A Ga atom (neighbours O at 1.92, 1.97, 2.00, 2.02 and 2.06 Å; H at 1.72 Å; nearest metal Ga at 2.96 Å; 1.72 Å from the defect) at interstitial H (charge -1; as H on metal; nearest metals Ga at 1.7 Å, Zn at 1.8 Å, Ga at 2.5 Å, In at 2.9 Å and In at 3.2 Å) in amorphous InGaZnO4 cooled from the melt at 3 K/ps was studied in HSE06 ΔSCF on r²SCAN geometries (remark: not checked against measurements; a learned potential made the glass; usually not the lowest form at this charge; without the cell's charged background, about 0.2 eV higher per unit of positive charge), where its Ga 2p BE shift vs. mean Ga BE of the defect-free film equals -0.44 eV.
A Ga atom (with a share of the trapped electrons; neighbours O at 1.91, 2.03, 2.05 and 2.11 Å; nearest metal Ga at 2.41 Å; 4.09 Å from the defect) at interstitial H (charge -1; as a hydroxyl; nearest metals Ga at 2.5 Å, Ga at 2.6 Å, Ga at 2.6 Å, Ga at 2.7 Å and Ga at 3.0 Å) in Ga2O3 in the amorphous state was studied in r²SCAN ΔSCF (remark: not checked against measurements; a learned potential made the glass; metals trap two of the electrons, and in HSE06 such forms are almost never as stable as charge +1; without the cell's charged background, about 0.2 eV higher per unit of positive charge), where its Ga 2p BE shift vs. mean Ga BE of the defect-free film equals -0.38 eV.